DFT results

Task: estimate the r2SCAN+rVV10 result for InTe [P6̄m2].
Answer: √⟨u_c²⟩ of In at 298 K 0.158 Å, rms displacement of In perpendicular to c at 298 K 0.144 Å, √⟨u_c²⟩ of Te at 298 K 0.163 Å and rms displacement of Te perpendicular to c at 298 K 0.131 Å

Q: What does r2SCAN give for phenacite-type Li₂WO₄?
A: The √⟨u_c²⟩ of Li at 298 K is 0.116 Å, the rms displacement of Li perpendicular to c at 298 K is 0.127 Å, the √⟨u_c²⟩ of W at 298 K is 0.087 Å, the rms displacement of W perpendicular to c at 298 K is 0.099 Å, the √⟨u_c²⟩ of O at 298 K is 0.111 Å and the rms displacement of O perpendicular to c at 298 K is 0.125 Å.

Task: estimate the r2SCAN result for Al(SO₄)F [C2/c].
Answer: ε(0) 5.5

Task: estimate the r2SCAN with spin–orbit coupling result for electrons in Cd(BH4)2 [P42nm].
Answer: max. power factor/τ (Seebeck magnitude ≥ 100 μV/K, T = 300 K) 2.7 ×10¹⁰ W/(m K² s) and max. power factor/τ (Seebeck magnitude ≥ 100 μV/K, T = 600 K) 11 ×10¹⁰ W/(m K² s)